First-principles data

| Compound | Space group | Functional | Magnetic moment [μ_B/atom] |
|---|---|---|---|
| Zr2Cu | I4/mcm | r2SCAN | 0.0 |
| TlPbTe2F2 | P21/m | r2SCAN+rVV10 | 0.0 |
| Ac4Bi3Po | R-3m | r2SCAN+rVV10 | 0.0 |
| YScCo4Si4 | P4/mmm | r2SCAN | 0.0 |
| CuScAlO4 | Cm | r2SCAN | 0.1 |
| Be2TaN2 | P-3m1 | r2SCAN | 0.0 |
| Mg3Hg2Cd | Pmma | r2SCAN | 0.0 |
| NaBiS2 | Fd-3m | r2SCAN | 0.0 |